| compound | space group | method | ΔE relative to P4/mnc [meV per atom] |
|---|---|---|---|
| K2GeBr6 | P2_1/c | PBE+D3(BJ) | -0.420 |